Computed values

r2SCAN+rVV10//rev-vdW-DF2 gives the reaction Al(CH3CH(CH2)CH3)2(CH3)* → Al(CH3CH(CH2)CH3)(CH3)* + CH3CH(CH2)CH3* on Al-terminated Al3Ta(110) (remark: the same calculation in rev-vdW-DF2 missed its lab check; a bond is so stretched that an adsorbate may be little more than its pieces; the saddle has no imaginary mode on a rigid slab; the path may not begin at the reactant's pose) an ETS − EIS, with the adsorbed reactant as initial state of 0.32 eV.
RPBE//rev-vdW-DF2 predicts that the reaction Ti(CH3CH(CH3)O)3(NH)* → Ti(CH3CH(CH3)O)3* + NH* on N/Ti-terminated TiN(100) has an ETS − EIS, with the adsorbed reactant as initial state of 2.00 eV.
rev-vdW-DF2 predicts that SiCl2I2(a) → SiCl2I(a) + I(a) on the Si-terminated (10-12) face of TaSi2 (remark: this method missed its lab check) has an ETS − EIS, with the adsorbed reactant as initial state of 0.12 eV and a transition-state level on the energy profile, with the gas-phase reactant as zero of -0.47 eV.
RPBE//rev-vdW-DF2 gives the surface reaction Ta(NH3)Br3(ads) → Ta(HBr)(NH2)Br2(ads) on N-terminated ε-TaN(10-11) (remark: only an estimate, as no saddle converged) an ETS − EIS, with the adsorbed reactant as initial state of 1.84 eV.
r2SCAN+rVV10//rev-vdW-DF2 predicts that *CH3C(CH2)CHC(CH3)CH2O → *CH3C(CH)CHC(CH3)CH2O + *H over Ru(10-11) (remark: the same calculation in rev-vdW-DF2 missed its lab check) has an ETS − EIS, with the adsorbed reactant as initial state of 0.45 eV.
RPBE//rev-vdW-DF2 gives surface decomposition of CHNH* to HCN* + H* on the Si termination of TiSi2(111) in the C54 phase an ETS − EIS, with the adsorbed reactant as initial state of 1.21 eV.
RPBE//rev-vdW-DF2 predicts that TiCl(ads) → Ti(ads) + Cl(ads) on γ-TiAl(110) (Al-terminated) (remark: may include the slab's own magnetism) has an ETS − EIS, with the adsorbed reactant as initial state of 1.03 eV.
r2SCAN+rVV10//rev-vdW-DF2 gives the reaction CHOH* → HCO* + H* on Al/Sc-terminated Al3Sc(111) (remark: the same calculation in rev-vdW-DF2 missed its lab check) an ETS − EIS, with the adsorbed reactant as initial state of 0.77 eV.
r2SCAN+rVV10//rev-vdW-DF2 predicts that *CH3N(C)CH2 → *CH3N(C)CH + *H over Rh(111) (remark: the same calculation in rev-vdW-DF2 missed its lab check; the slab's lower magnetic state isn't used) has an ETS − EIS, with the adsorbed reactant as initial state of 0.82 eV.
RPBE//rev-vdW-DF2 gives formation of cyclo[CH(SiH2)CHCHCHCH]* and H* from cyclo[CH(SiH3)CHCHCHCH]* on the CoSi2(110) facet with Co/Si termination (remark: it probably has a faster way to split; DFT didn't follow the whole path) an ETS − EIS, with the adsorbed reactant as initial state of 0.39 eV and a transition-state level on the energy profile, with the gas-phase reactant as zero of 0.22 eV.
r2SCAN+rVV10//rev-vdW-DF2 gives the surface reaction SiH4(ads) → SiH3(ads) + H(ads) on Co/Si-terminated CoSi(100) initially covered with 8.5 Cl adatoms per nm² (surface cell area 1.17 nm²) (remark: the same calculation in rev-vdW-DF2 missed its lab check on clean surfaces' barriers; the surface itself rearranges; the energy of spin polarization is rev-vdW-DF2's; the slab's lower magnetic state isn't used) an ETS − EIS, with the adsorbed reactant as initial state of 0.78 eV, an activation barrier for the back reaction starting from separately adsorbed products of 0.87 eV and a transition-state level on the energy profile, with the gas-phase reactant as zero of 0.59 eV.
RPBE//rev-vdW-DF2 gives the SiF3CH3* → CH3* + SiF3* step on the Si-terminated PtSi(011) surface, indexed with b < a < c (remark: the reactant is unbound in this method, so this means little) an ETS − EIS, with the adsorbed reactant as initial state of 1.96 eV.
rev-vdW-DF2 gives the reaction Al(iPr-amd)* → Al* + iPr-amd* on Al/Ni-terminated NiAl(110) (iPr-amd: N,N'-diisopropylacetamidinate) (remark: this method missed its lab check) an ETS − EIS, with the adsorbed reactant as initial state of 2.07 eV.
RPBE//rev-vdW-DF2 predicts that the reaction CHCOH* → COH* + CH* on Ni(111) has an ETS − EIS, with the adsorbed reactant as initial state of 0.99 eV and a transition-state level on the energy profile, with the gas-phase reactant as zero of -1.34 eV.
r2SCAN+rVV10//rev-vdW-DF2 predicts that the reaction SiIN(CH3)2* → N(CH3)2* + SiI* on Si-terminated TiSi(210) (axes b < c < a) (remark: the same calculation in rev-vdW-DF2 missed its lab check) has an ETS − EIS, with the adsorbed reactant as initial state of 1.04 eV.
rev-vdW-DF2 predicts that the reaction SiH3SiH2* → SiH3* + SiH2* on Si-terminated tetragonal MoSi2(112) (remark: this method missed its lab check) has an ETS − EIS, with the adsorbed reactant as initial state of 0.59 eV.
RPBE//rev-vdW-DF2 gives the reaction Zn(N(CH3)2)(C2H5)* → Zn(N(CH3)2)* + C2H5* on W(110) an ETS − EIS, with the adsorbed reactant as initial state of 0.76 eV and a transition-state level on the energy profile, with the gas-phase reactant as zero of -0.65 eV.
r2SCAN+rVV10//rev-vdW-DF2 predicts that the NiSi(010) surface step CH3CH(ad) → CH2CH(ad) + H(ad) (Ni/Si-terminated, cell edges b < a < c) (remark: the same calculation in rev-vdW-DF2 missed its lab check; the barrier may be too low, as DFT didn't follow the whole path) has an ETS − EIS, with the adsorbed reactant as initial state of 1.10 eV.
optB88-vdW//rev-vdW-DF2 predicts that CH2CHCH2(ads) → CH2CHCH(ads) + H(ads) on CoAl(110) with mixed Al/Co termination (remark: the same calculation in rev-vdW-DF2 missed its lab check) has an ETS − EIS, with the adsorbed reactant as initial state of 0.66 eV.
RPBE//rev-vdW-DF2 gives the reaction Ti(CH3CH(CH3)O)2* → Ti(CH3CH(CH3)O)(CH3C(CH3)O)* + H* on Al-terminated Al3Ti(110) (remark: the barrier may be too low, as DFT didn't follow the whole path) an ETS − EIS, with the adsorbed reactant as initial state of 1.07 eV.
RPBE//rev-vdW-DF2 gives the reaction AlH2F* → AlH2* + F* on Al-terminated RuAl(100) an ETS − EIS, with the adsorbed reactant as initial state of 0.72 eV and a transition-state level on the energy profile, with the gas-phase reactant as zero of -1.18 eV.
RPBE//rev-vdW-DF2 predicts that *CHCHCHCHCH → *CHCHCHCHC + *H over Ir(111) has an ETS − EIS, with the adsorbed reactant as initial state of 0.36 eV.
optB88-vdW//rev-vdW-DF2 predicts that the reaction Mo((CH3)3CN)2(CH3NCH2)(N(CH3)2)* → Mo((CH3)3CN)2(N(CH3)2)* + CH3NCH2* on Mo(321) (remark: the same calculation in rev-vdW-DF2 missed its lab check) has an ETS − EIS, with the adsorbed reactant as initial state of 0.49 eV.
r2SCAN+rVV10//rev-vdW-DF2 predicts that the surface reaction C2(ad) → 2 C(ad) on the (Al,Rh)-terminated RhAl(110) slab (remark: the same calculation in rev-vdW-DF2 missed its lab check; only an estimate, as no saddle converged) has an ETS − EIS, with the adsorbed reactant as initial state of 3.04 eV.
optB88-vdW//rev-vdW-DF2 predicts that the formation of SiN(C(CH3)(NCH(CH3)2))(CH(CH3)2)* and Cl* from SiClN(C(CH3)(NCH(CH3)2))(CH(CH3)2)* on the NiSi2(111) surface terminated by Si atoms (remark: the same calculation in rev-vdW-DF2 missed its lab check) has an ETS − EIS, with the adsorbed reactant as initial state of 0.60 eV.
r2SCAN+rVV10//rev-vdW-DF2 gives the cleavage of adsorbed SiH3N(C(CH3)(NCH3))(CH3) into surface-bound N,N'-dimethylacetamidinate and SiH3 on the silicon-terminated (011) face of MnP-type RhSi (axes chosen so that b < a < c) (Me-amd: N,N'-dimethylacetamidinate) (remark: the same calculation in rev-vdW-DF2 missed its lab check; a lower path, on which other bonds change too, may exist; it probably has a faster way to split; only an estimate, as no saddle converged) an ETS − EIS, with the adsorbed reactant as initial state of 0.62 eV and a transition-state level on the energy profile, with the gas-phase reactant as zero of -1.25 eV.
optB88-vdW//rev-vdW-DF2 gives MoO(NH3)Cl* dissociation to MoO(NH3)* and Cl* on the Mo/N termination of β-Mo2N(001) (remark: the same calculation in rev-vdW-DF2 missed its lab check) an ETS − EIS, with the adsorbed reactant as initial state of 0.69 eV.
r2SCAN+rVV10//rev-vdW-DF2 gives *CH3CCH2 → *CH2CCH2 + *H over Co(0001) (remark: the same calculation in rev-vdW-DF2 missed its lab check) an ETS − EIS, with the adsorbed reactant as initial state of 0.60 eV.
RPBE//rev-vdW-DF2 predicts that C2H5(a) → CH3CH(a) + H(a) on the Si-terminated (110) face of Mo5Si3 (remark: the barrier may be too low, as DFT didn't follow the whole path) has an ETS − EIS, with the adsorbed reactant as initial state of 1.02 eV.